Task: estimate the DLPNO-CCSD(T)/CBS//B3LYP-D4 plus ωB97M-V/SMD solvation result for Si(OH)$_{3}$–CH$_{3}$ + HF (aqueous Si–C cleavage, low-k organosilicate cluster model) (2 additional explicit water molecules, 1 M etchant, associative mechanism) (remark: this method missed its lab check).
Answer: Gibbs energy of activation at 25 °C taken as the largest increase from the reactants or any preceding minimum 179.2 kJ mol⁻¹ and base-10 logarithm of the per-bond Eyring rate in s⁻¹ at 25 °C and an etchant concentration of 1 mol L⁻¹ -18.6

Q: What does RPBE give for interstitial C at the Σ5 (210)[001] symmetric tilt grain boundary in fcc Cu (one C atom per 0.14 nm² of GB area, tension normal to the GB at 0 K, lateral lattice parameters fixed, 30-site bicrystal, minimum width 3.6 Å, GB spacing 12 Å) (remark: not checked against measurements)?
A: The ideal tensile strength change vs. pristine GB is -10.7 %.

Q: What does DFT (r2SCAN) give for an In atom (neighbours O at 2.03, 2.18, 2.19, 2.20, 2.23 and 2.28 Å; nearest metal Ga at 3.11 Å; 4.41 Å from the defect) at an O vacancy with one H 3.7 Å away (charge 0; as H on metal; the missing O was bonded to 2 In and 1 Ga; the metals nearest to the vacant site are In at 2.0 Å, Zn at 2.2 Å, Zn at 2.6 Å, Zn at 2.7 Å and Ga at 2.9 Å) in InGaZnO$_{4}$ quenched into the amorphous state at 270 K ps⁻¹ (remark: a learned potential made the glass; it may ionize in a larger cell)?
A: The N$_{s}$↑ − N$_{s}$↓ in the atom's PAW sphere is 0.004 electrons, the p contribution to the atom's net spin in its projector augmented-wave (PAW) sphere is 0.002 electrons and the n$_{d}$↑ − n$_{d}$↓ in the atom's PAW sphere is 0.001 electrons.

Task: estimate the B2GP-PLYP-D3(BJ)//ωB97X-D3(BJ) result for the gas-phase dissociative electron attachment e⁻ + Ni(OH)(dmap) → Ni(OH)⁻ + dmap (dmap: 1-dimethylamino-2-propoxo) (remark: not checked against measurements; a ground state's spin is unsure).
Answer: thermochemical reaction threshold ΔE(0 K) 3.88 eV

Task: estimate the harmonic transition-state theory on rev-vdW-DF2 result for the reaction Rh(CH2CHCHCH2)(Cp)* → Rh(CH2CHCCH2)(Cp)* + H* on Rh(211) precovered with 7.3 CO per nm² (in-plane cell area 1.78 nm²) (remark: this method missed its lab check on clean surfaces' barriers; may be too fast, as any rise to the separated fragments isn't counted).
Answer: log10 k$_{f}$(200 °C) in s⁻¹ 5.6, log10 k$_{f}$(300 °C) in s⁻¹ 6.8, log10 k$_{f}$(400 °C) in s⁻¹ 7.8 and common logarithm of the reaction probability per surface collision from the gas phase at 300 °C, layer blocking not included 0.0

Q: What does DFT (r2SCAN) give for the H-decorated C_O defect in the near-interface region of a-Al$_{2}$O$_{3}$ on bixbyite In$_{2}$O$_{3}$(001) (at a depth of 6.2 Å from interface 1 in bixbyite In$_{2}$O$_{3}$) (remark: one site in one model; one charge is only metastable; includes a wider rearrangement of the stack; the same calculation in HSE06 missed its lab check)?
A: The charge-transition level (+3/+2) above the valence band edge of bixbyite In$_{2}$O$_{3}$ is 1.86 eV and the charge-transition level (+3/-1) above the valence band edge of bixbyite In$_{2}$O$_{3}$ is 1.68 eV.

Task: estimate the PBEsol on HSE06 geometries result for the $\mathrm{Au_{Ge}}$ defect in Ge (at the measured lattice, charge 0, spin 1/2, about Cs symmetry, nucleus: Au with 4 Ge at 2.42 to 2.48 Å, part of the defect, 2.48 Å from the atom with the most spin) (remark: sensitive to the k-mesh).
Answer: Voronoi spin population of the atom 0.114 electrons

Q: What does ωB97M-V/SMD//B3LYP-D4 give for the aqueous-phase hydrolysis of the Ga-P linkage by water in the Ga(OH)$_{2}$(H$_{2}$O)-PH$_{2}$ cluster representing GaP (pure-water hydrolysis, 6 explicit water molecules added) (remark: this method missed its lab check; in ωB97M-V/SMD it lies below a neighboring minimum, so is no barrier from that side; includes the metal's uptake of water; the metal may hold too few waters)?
A: The Gibbs free energy of TS2 (Ga–P bond cleavage) relative to the separated reactants at 25 °C is -4.9 kJ mol⁻¹.

Q: What does PW6B95-D3(BJ)//ωB97X-D3(BJ) give for the reactant complex of the gas-phase abstraction NbH3Cp2 + NH2 → NbH2Cp2 + NH3 (doublet) (remark: not checked against measurements)?
A: The enthalpy relative to the separated reactants at 298 K is -15.1 kJ mol⁻¹.

Q: What does r²SCAN+rVV10//rev-vdW-DF2 give for NH3 adsorbed on Al/Ru-terminated RuAl(110) (remark: the same calculation in rev-vdW-DF2 missed its lab check; the slab's lower magnetic state isn't used)?
A: The E$_{ads}$ (negative if bound) is -1.17 eV.

Q: What does DFT (r2SCAN) give for an O atom (bonded to 3 In at 2.11 to 2.24 Å) in amorphous In-Zn oxide (In:Zn = 2:1) (defect-free, quenched sample 4) (remark: such values missed their lab check; a learned potential made the glass)?
A: The ¹⁷O C_Q is -3.83 MHz and the asymmetry parameter η of the electric field gradient tensor is 0.33.

Q: What does r²SCAN+rVV10 give for one Re atom on free-standing monolayer 1H-WSe2 with two neighbouring empty Se columns (where it lands, in a periodic sheet of 77 atoms)?
A: The HOMO energy relative to the vacuum level on the atom's side is -4.76 eV and the lowest unoccupied eigenvalue aligned to the electrostatic vacuum potential on the atom's side is -4.36 eV.

Task: estimate the rev-vdW-DF2 result for a single N adatom on monolayer WS2 (remark: not checked against measurements; the adatom is metastable, as it's lower once it enters or rearranges the surface).
Answer: adsorption energy relative to the free atom (negative = bound) -1.502 eV

Task: estimate the G0W0@ωB97X-D3(BJ)//ωB97X-D3(BJ) result for gaseous AcOEt (name: ethyl acetate).
Answer: BE of occupied level 7 (levels counted from the highest, degeneracies grouped) 14.3 eV, BE of occupied level 8 (levels counted from the highest, degeneracies grouped) 14.8 eV, BE of occupied level 9 (levels counted from the highest, degeneracies grouped) 15.6 eV, BE of occupied level 10 (levels counted from the highest, degeneracies grouped) 16.2 eV, BE of occupied level 11 (levels counted from the highest, degeneracies grouped) 16.9 eV and BE of occupied level 12 (levels counted from the highest, degeneracies grouped) 17.0 eV

Q: What does RPBE//rev-vdW-DF2 give for AlCl₃* → AlCl₂* + Cl* on I-precovered, Al-terminated Al₃Ti(110) (6.4 I/nm²) (slab area 1.4 × 10⁻¹⁴ cm² per cell) (remark: the layer has a lower arrangement that the search missed; the saddle has no imaginary mode on a rigid slab; getting through the layer probably has a higher barrier; the saddle is mainly another motion than the bond's breaking)?
A: The E$_{TS}$ relative to the gas-phase reactant is 2.42 eV.

Q: What does rev-vdW-DF2 give for Ru(dmpd)2 adsorbed on Ru(0001) precovered with 1.3 dmpd per nm² (1.59 nm² cell, dmpd: 2,4-dimethylpentadienyl)?
A: The minimum adsorbate–surface C–Ru distance is 2.18 angstrom, the longest Ru–C bond in the adsorbed species is 2.21 angstrom, the longest intra-adsorbate C-C bond length is 1.52 angstrom and the C–H bond length in the adsorbate is 1.15 angstrom.

Q: What does LAK on r²SCAN geometries give for Si$_{3}$Ge (P-4m2) with a substitutional Sb concentration of 1.9×10²⁰/cm³ (1.56% of Ge lattice sites) (non-SOC calculation, ordered alloy host at its undoped r2SCAN lattice constants, periodic neutral impurity array) (remark: not checked against measurements)?
A: The n/N$_{D}$ is 1.

Q: What does HSE06 ΔSCF on r²SCAN+rVV10 geometries give for a Ga atom (bonded to 3 C, and to O of the surface) of intact adsorbed Ga(tBu)3 on (101)-oriented α-cristobalite SiO$_{2}$ with a single-silanol surface concentration of 4.9 × 10¹⁴ cm⁻² (coverage 0.61 × 10¹⁴ cm⁻²) (remark: its lab check passed, but had no case like this; its calibration, in a metal, may not carry over)?
A: The E$_{B}$(Ga 2p3/2) (adsorbate-free surface E$_{vac}$ = 0, calibrated to one experimental line) is 1121.42 eV.

Q: What does rev-vdW-DF2 give for the band of the antisymmetric Si-C stretch of CH3 bonded to Si (mixed with the rock of CH3 bonded to Si; 2 modes per cell) at the reacting site after the step SiMe3(NMe2) → SiMe3* + NMe2* on clean α-Al$_{2}$O$_{3}$(0001) surface (in-plane cell area of 1.4 nm²) (remark: such values missed their lab check in r2SCAN+rVV10; other bonds also changed, which the equation doesn't show; the product may have lower forms)?
A: The intensity-weighted band centre (harmonic) is 666 cm^-1.

Q: What does r²SCAN ΔSCF on r²SCAN+rVV10 geometries give for a surface O atom (bonded to 3 Mo, and to In of the adsorbate; 0.1 Å above the adsorbate-free surface's top heavy atom; one of 2 alike) beside the adsorbed product of the step InMe3 → InMe2* + Me* on Mo(110) with one threefold-site O atom per two top-layer Mo atoms (2×1 periodicity) (coverage 0.89 × 10¹⁴ cm⁻²) (remark: its lab check passed, but had no case like this; the product may have lower forms)?
A: The O 1s core-level binding energy (CLBE, Fermi-level reference, aligned to one measured peak) is 530.54 eV.

Task: estimate the one-shot HSE06 on r²SCAN+rVV10 orbitals and geometries result for a vacuum-separated ZrO$_{2}$ (100) slab containing 3 cation planes and constructed from the non-centrosymmetric orthorhombic structure (space group Pca2_1) (polar c axis, bare surfaces) (remark: not checked against measurements; it may have no barrier to the lower form; only metastable; the k-mesh can miss a band edge).
Answer: ionisation energy on the higher-vacuum-level side 8.15 eV, ionization energy (IE) on the side with the lower vacuum energy 7.91 eV, electron affinity referenced to the higher of the slab's two vacuum levels 3.32 eV and E$_{EA}$ on the low-vacuum-level side of the slab 3.08 eV

Task: estimate the transition-state theory on r²SCAN+rVV10 result for the reaction Al-N + H2 → Al-H + H-N of one molecule with one Al-N bond in amorphous phase of Al$_{3}$O$_{3}$N (attack at Al with 2 O and 2 N nearest neighbors, breaking a typical 1.85 Å bond to N, which has 4 Al neighbors and bond angles of 85°, 107° and 125° with that bond) (remark: not checked against measurements; a learned potential made the glass; other bonds change too; includes the molecule's move from another atom, where it may react more easily; the attacked bond doesn't fully break; no tunnelling or back reaction).
Answer: log10 of the pre-exponential factor in s⁻¹ at 25 °C, including the zero-point contribution 14.5, log10 of the pre-exponential factor in s⁻¹ at 400 °C, including the zero-point contribution 13.7 and log10 of the pre-exponential factor in s⁻¹ at 900 °C, including the zero-point contribution 13.4

Q: What does binary-encounter-Bethe (BEB) theory on G0W0 levels//ωB97X-D3(BJ) give for gaseous CoO(OH) (name: hydroxooxocobalt) (remark: not checked against measurements)?
A: The k$_{iz}$ (Maxwellian, T$_{e}$ = 2 eV) is 1.1e-16 m³/s, the k$_{iz}$ (Maxwellian, T$_{e}$ = 3 eV) is 1.1e-15 m³/s, the k$_{iz}$ (Maxwellian, T$_{e}$ = 5 eV) is 7.7e-15 m³/s and the k$_{iz}$ (Maxwellian, T$_{e}$ = 10 eV) is 4.3e-14 m³/s.

Task: estimate the DFT (r2SCAN) result for the $\mathrm{Au_{Hf}}$ defect in ZrHfO$_{4}$ (Pc) (μ$_{tot}$(q = -4) = 1 μB, μ$_{tot}$(q = -5) = 0 μB, q = -4 in a metastable atomic configuration) (remark: one charge is never the lowest (negative U); it has rearranged away from the named sites; an unsure charge correction; the host also self-traps holes; such barriers missed their lab check, and real ones can be far lower).
Answer: hole capture barrier E$_{b}$ (classical, CCD, initial charge state q = -5) 1.15 eV and non-radiative hole-capture barrier by Marcus theory, starting from charge state -5 0.77 eV